Calculated properties

PBEsol gives tetragonal AlNbO4 (aluminum niobate) (space group I-4m2, tetragonal) (under biaxial strain of +2% in the (001) plane) (remark: without LO-TO splitting) a highest zone-center phonon of 645 cm-1.